Calculated properties

r2SCAN predicts that ScZn3AlO6 (scandium zinc aluminum oxide) (R3m, rhombohedral) (at 4.5 GPa) has a volume of 11.0 Å³/atom. HSE06 gives K2SBr3Cl3 (Fmm2, orthorhombic) a volume of 29.3 Å³/atom. PET-OMAD-S (machine-learned potential) predicts that Pd2Cu2Ag3 (Cm) (+1% biaxial strain in the (010) plane) has a volume of 14.6 Å³/atom. r2SCAN gives Pb3CdSnS5 (lead cadmium tin sulfide) (R3m, rhombohedral) a volume of 24.9 Å³/atom.